Computed values

Within PBE+D3(BJ), the (010) surface of In2AlPAs2 (space group Cm) (8.2 Å film) is found to have an electron affinity of 3.94 eV.
InBAsP(100) (space group Pmn2$_1$, #31) (thickness t = 7.4 Å) was studied in PBEsol, where its electron affinity equals 4.14 eV.
HgMg$_2$SeTe$_2$(100) (space group Imm2, #44) (thickness t = 6.7 Å) was studied in HSE06@PBE, where its electron affinity equals 3.52 eV.
The (11-20) surface of CdZnTe2 (space group R3m) (8.9 Å film) was studied in HSE06@PBE, where its electron affinity equals 3.33 eV.
SrMgO$_2$(001) (space group Pnma, #62) (thickness t = 10.8 Å) was studied in PBEsol, where its electron affinity equals 2.70 eV.
Within PBEsol, CuPt-ordered Ga$_{0.5}$Al$_{0.5}$As(11-20) (thickness t = 4.0 Å) is found to have an electron affinity of 3.78 eV.
ordered Zr$_{0.5}$Ti$_{0.5}$O$_2$(100) (space group Pmn2$_1$, #31) (thickness t = 7.8 Å) was studied in HSE06, where its electron affinity equals 2.87 eV.
Within LAK, the (11-20) surface of Y2ScAlO6 (space group P-6m2) (3.5 Å film) is found to have an electron affinity of 2.27 eV.
ordered GaP$_{0.5}$As$_{0.5}$(11-20) (space group P3m1, #156) (thickness t = 5.9 Å) was studied in PBE, where its electron affinity equals 4.53 eV.
Within HSE06@PBE, monoclinic hafnium(IV) oxide(001) (space group P2$_1$/c, #14) (thickness t = 5.2 Å) is found to have an electron affinity of 2.22 eV. In the lab, HfO2 (phase not stated) shows an electron affinity of 2.5 eV.
A 2D sheet of ordered InSe$_{0.5}$S$_{0.5}$ (space group P3m1, #156) (2L) was studied in PBE, where its electron affinity equals 4.49 eV.
A 2D sheet of Bi$_2$Se$_2$Te was studied in PBE+D3, where its electron affinity equals 4.90 eV.